DFT results

Compound & Symmetry & System & Theory & Remark & Result \\
\hline
tetragonal strontium titanate & - & Ag on the Ti site, N↑ − N↓ equivalent to 0 μB at q = +1 and 1 μB at q = 0 & HISS & the same atoms are lower as another defect; one charge is never the lowest (negative U); the carrier changes its orbital on the way; depends on the cell's size; may include a distortion of the host itself; from an extrapolated curve; such barriers missed their lab check, and real ones can be far lower & classical electron capture barrier at charge +1 from the configuration coordinate diagram 0.51 eV \\
hydroxylated hexagonal-phase La₂O₃ (0001) (OH coverage = 10.0 nm⁻²) & - & reaction O-AlEt2* + H2O → O-AlEt(OH)* + C2H6 (co-reactant's ligand exchange; following O-H* + AlEt3 → O-AlEt2* + C2H6; the grafted Al is bonded to one O and one OH of the surface), cell cross-section 1.20 nm² parallel to the surface & rev-vdW-DF2//r2SCAN+rVV10 & r2SCAN+rVV10 missed its lab check on barriers; a higher saddle may lie on the way; the barrier may be largely the molecule's release from another site; the saddle covers only a later part of the step & activation energy from the adsorbed state 1.15 eV; transition-state energy relative to the separated reactants 0.46 eV \\
elementary step MoF₆* → MoF₅* + F* on the Si termination of Mo₃Si(110) at 14.8 nm⁻² H precoverage & - & 1.35 nm² of surface per periodic cell & harmonic transition-state theory on optB88-vdW//rev-vdW-DF2 & the same calculation in rev-vdW-DF2 missed its lab check on clean surfaces' barriers; may be too fast, as any rise to the separated fragments isn't counted & 200 °C forward rate constant, log10(k/s⁻¹) 8.7; 300 °C forward rate constant, log10(k/s⁻¹) 9.4; 400 °C forward rate constant, log10(k/s⁻¹) 9.9 \\
the reaction Rh(EtCp)(cod)* → Rh(cyclo[CH2CH2CHCHCH2CHCHCH])(EtCp)* + H* on Rh(111) precovered with 5.7 CO per nm² & - & 1.57 nm² cell, cod: 1,5-cyclooctadiene & r2SCAN+rVV10//rev-vdW-DF2 & the same calculation in rev-vdW-DF2 missed its lab check on clean surfaces' barriers; the barrier may be too high, as the path starts above the reactants' lowest state; any barrier to entering the layer is left out; the slab's lower magnetic state isn't used & apparent activation barrier, referenced to the gas-phase reactant -2.13 eV \\
CH₃ on Ru(0001) with 2.9 TMM nm⁻² preadsorbed & - & 1.02 nm² cell, tmm: trimethylenemethane & rev-vdW-DF2 & - & nearest-neighbour C_ads–Ru_surf distance 2.25 angstrom; largest C-H bond length inside the adsorbate 1.12 angstrom \\
BaTiO₃-based perovskite alloy with 2 La on the Ba sublattice and 2 Sc on the Ti sublattice per 8 formula units & - & one special quasirandom structure, stress-free, monoclinic Cm & r2SCAN+rVV10 & not checked against measurements & average La bond length 2.706 angstrom; minimum bond length around La 2.497 angstrom; La-site ECoN 10.8; largest La displacement magnitude u_max from ideal positions 0.21 angstrom; average Ba bond length 2.860 angstrom; minimum bond length around Ba 2.774 angstrom \\
osmium & P6₃/mmc & interstitial N (Nᵢ) diffusion, slowest diffusion direction, parallel to the (001) plane & r2SCAN + harmonic transition-state theory & this method missed its lab check on diffusivities; reaching this path from the most stable site may cost more & log10 of the diffusion coefficient in m²/s at 100 °C -29.0; log10 of the diffusion coefficient in m²/s at 400 °C -18.8; log10 of the diffusion coefficient in m²/s at 800 °C -14.1; activation energy for diffusion from the Arrhenius slope at 400 °C 1.70 eV; log₁₀[D₀/(m² s⁻¹)] at 400 °C -6.1 \\
gas-phase abstraction Hf(N(CH3)2)3Cp + CH3 → Hf(CH3NCH2)(N(CH3)2)2Cp + CH4 & - & - & ωB97X-D3(BJ) & - & molar reaction entropy Δ_rS at T = 298 K and p = 1 bar -15.3 J/(mol K); ΔZPVE from reactants to products 6.6 kJ mol⁻¹ \\
monoclinic hafnium oxide & P2₁/c & complex of an O vacancy defect and Sc on the Hf site, charge +2, spin 1/2, on the O site with 3 Hf at a mean 2.08 Å, about C1 symmetry, nucleus: Hf with 6 O at 2.02 to 2.22 Å, 3.61 Å from the atom with the most spin & PBEsol on HSE06 geometries & the isotropic part lacks core polarization & ¹⁷⁷Hf Fermi contact hyperfine interaction -5.15 MHz; ¹⁷⁷Hf anisotropic hyperfine parameter b (A∥ = a + 2b) 0.20 MHz \\
2H-aluminum nitride & - & complex of a N vacancy defect and Ge on the Al site, charge -1, spin 1/2, about Cs symmetry, nucleus: Al with 4 N at 1.89 to 1.90 Å, 3.27 Å from the atom with the most spin, mean of 2 alike & PBEsol on HSE06 geometries & this charge is never the stable one & N↑ − N↓ in the atom's Voronoi cell 0.007 electrons \\
a-In–Ga–Zn–O with cation ratio In:Ga:Zn = 1:3:6 & - & O atom (bonded to 1 In, 1 Ga and 1 Zn; 2.59 Å from the defect) at an O vacancy (charge 0; the missing O was bonded to 1 Ga and 3 Zn; nearest metals Zn at 1.5 Å, Ga at 1.6 Å, Zn at 2.0 Å, Zn at 2.7 Å and Zn at 3.5 Å) & r2SCAN meta-GGA & not checked against measurements; a learned potential made the glass; with the core hole its sign may differ & initial-state ΔBE(O 1s) vs. the O mean in the defect-free film -0.29 eV; initial-state chemical shift of the O 1s XPS binding energy from the same atom's defect-free value -0.05 eV \\
4H-silicon carbide & - & complex of S on the C site and B on the Si site, 4H polytype, charge +1, on the Si site with 4 C at 1.88 to 1.89 Å and the C site with 4 Si at 1.88 to 1.90 Å, atom: B with 3 C at 1.69 Å and 1 S at 2.07 Å, part of the defect & HSE06 ΔSCF on r2SCAN geometries & such values missed their lab check, which had only other elements & B 1s core-level binding energy shift relative to substitutional B on the Si site in charge state -1 1.47 eV \\
bixbyite yttrium oxide & - & complex of a H interstitial defect and Ca on the Y site, ground-state configuration in each charge state & DD-r2SCAN & the supercell may bias an open shell's anisotropy; not checked against measurements & lower bound over defect orientations of the formation energy change per unit tensile biaxial strain in the (001) plane, charge +1, Fermi level at VBM -93 meV/%; (dE_f/dε_∥)_max over orientations, (001) biaxial strain, tension positive, q = +1, E_F = E_VBM 3 meV/%; strain derivative of the defect formation energy for uniaxial stress along [110] (tensile strain positive), charge state +1, E_F at the VBM, minimum over defect orientations -53 meV/%; maximum strain derivative of the defect formation energy over orientations, uniaxial tension along [110], charge state +1, Fermi level at the VBM 1 meV/% \\
rock-salt MgO with 2 Ga for Mg and 1 Mg vacancy in 16 formula units & - & lowest arrangement found, stress-free, space group I4/mmm, pseudocubic axes a ≤ b ≤ c & PBEsol on r2SCAN+rVV10 geometries & not checked against measurements & avg. Mg Born effective charge (BEC, aa component) 1.99 e; average Born dynamical charge of Mg along b 1.99 e; mean magnesium Born dynamical charge along c 1.95 e; avg. Ga Born effective charge (BEC, aa component) 2.83 e; average Born dynamical charge of Ga along b 2.83 e; mean gallium Born dynamical charge along c 3.43 e \\
rhombohedral lanthanum aluminate & - & oxygen divacancy, charge 0, atom: O with 2 Al at 1.89 to 1.92 Å and 4 La at 2.57 to 2.79 Å, 2.7 Å from the defect & HSE06 ΔSCF on r2SCAN geometries & such values missed their lab check & O 1s binding energy shift with respect to the pristine bulk 0.00 eV \\
Ge-Ge bond scission of the Ge model cluster GeH(GeH₃)₂-GeH₃ by F⁻ in the presence of NH₄⁺ in water & - & 3 extra explicit H2O, [preassociated etchant] = 1 M, direct route, no adduct & ωB97M-V/C-PCM//B3LYP-D4 & this method missed its lab check; the change with temperature is unreliable; ωB97M-V's barriers for Ge and SiGe are far above those from measured etch rates & log10 of the pseudo-first-order Eyring rate constant per bond in s⁻¹ at 80 °C and 1 mol/L preassociated etchant -11.4 \\
niobium nitride & P6̄m2 & dissolved Li, rich limits from the elemental reference phases or the onset of spontaneous vacancy formation, neglecting secondary compound phases & r2SCAN meta-GGA & not checked against measurements & equilibrium interstitial diffusion activation energy Q in the Nb-rich limit, measured from its lowest-energy site 5.29 eV; equilibrium interstitial diffusion activation energy Q in the N-rich limit, measured from its lowest-energy site 7.95 eV \\
SiH₃Cl* → SiH₂Cl* + H* elementary reaction on Si-terminated IrSi ((011) facet, axes b < a < c) with an Ir precoverage of 19.1 per nm² & - & 1.57 nm² of surface per periodic cell & harmonic transition-state theory on rev-vdW-DF2 & this method missed its lab check on clean surfaces' barriers; the saddle is mainly another motion than the bond's breaking & log10 of the reaction probability per incident gas molecule at 300 °C -0.1 \\
5-layer stack of H-MoTe2 in AbA BcB AbA BcB CaC stacking & - & bottom-up stacking notation, uppercase anions & r2SCAN+rVV10 & - & interlayer spacing between layers 1 and 2 from the bottom (nearest atomic planes) 3.565 angstrom; interlayer spacing between layers 2 and 3 from the bottom (nearest atomic planes) 3.560 angstrom; interlayer spacing between layers 3 and 4 from the bottom (nearest atomic planes) 3.558 angstrom; interlayer spacing between layers 4 and 5 from the bottom (nearest atomic planes) 3.565 angstrom \\
bare Si(111), with adatoms and rest atoms (2×2) & - & surface Si atom (bonded to 3 Si, and to Cl of the adsorbate; 0.2 Å above the adsorbate-free surface's top heavy atom) beside reacted HCl (split into Cl (on Si) and H (on Si)), coverage 0.65 per nm² & PBEsol ΔSCF on r2SCAN+rVV10 geometries & the real surface's full reconstruction is left out; other products may be lower & Si 2p3/2 binding energy (referenced to the vacuum level of the adsorbate-free surface, calibrated to one measured line) 105.13 eV; ΔBE(Si 2p3/2) vs. the substrate peak 0.91 eV \\
calcium fluoride & Fm3̄m & Rh on the Ca site & r2SCAN with HSE06 band edges & less sure for a partly filled d or f shell; a charge may not be stable; the host's gap may be too narrow & double acceptor level (2−/1−) above E_v 8.19 eV; double acceptor level (2−/1−) below E_c 1.26 eV \\
periclase (magnesium oxide) & - & complex of Ti on the Mg site and Na on the Mg site, charge 0, spin 1/2, about Cs symmetry, nucleus: O with 1 Ti at 2.10 Å and 5 Mg at 2.12 to 2.13 Å, 2.1 Å from the atom with the most spin, mean of 2 alike & DD-PBE0 on HSE06 geometries & - & ¹⁷O Fermi contact term 0.68 MHz; uniaxial hyperfine constant b of the oxygen-17 nucleus (A∥ = a + 2b) -3.78 MHz; ¹⁷O nuclear quadrupole coupling e²Qq/h 0.78 MHz; N↑ − N↓ in the atom's Voronoi cell 0.026 electrons \\
a-Al₂O₃/(2̄01) β-Ga₂O₃ heterostructure & - & O vacancy with added 2 F (charge 0; 0.9 Å into the amorphous Al2O3 from the interface; nearest its centre are F at 0.9 Å, F at 1.3 Å and Al at 1.6 Å) in a stack & PBEsol on HSE06 geometries & atoms' shifts narrowly missed their lab check; one small model of the interface; the glass has partly ordered & change in initial-state Al 2p binding energy caused by the defect at one atom 2.8 Å from its centre 0.18 eV; mean defect-induced chemical shift of the oxygen 1s binding energy (initial state, 3 atoms at 2.9 Å from the defect centre) 0.04 eV; change in initial-state O 1s binding energy caused by the defect at one atom 3.0 Å from its centre -0.32 eV; defect-induced O 1s core-level binding energy shift (initial-state approximation, single atom at 3.2 Å from the defect centre, 3rd highest in value of 3 groups there) -0.35 eV; initial-state contribution to the defect-induced O 1s binding-energy shift ΔE_B of an individual atom 3.2 Å from the defect center (algebraically 2nd highest of 3 distinct shifts at that distance) -0.09 eV; defect-induced initial-state O 1s binding-energy shift for one atom 3.2 Å from the defect center (highest value among 3 site types at that distance) 0.09 eV \\
CoCl₂ adsorbate on the CoSi(100) slab with mixed Co–Si termination and a pre-existing Cl adlayer of 8.5 atoms/nm² & - & 1.17 nm² of surface per periodic cell & r2SCAN+rVV10//rev-vdW-DF2 & the same calculation in rev-vdW-DF2 missed its lab check on clean surfaces; the surface itself rearranges; the energy of spin polarization is rev-vdW-DF2's; the layer rearranges into a higher form than its reference, and a lower one may exist; an adsorbed state may be short-lived; the slab's lower magnetic state isn't used & E_ad (negative = bound) -0.09 eV; adsorption energy relative to that on the clean surface (positive = destabilized) 3.35 eV \\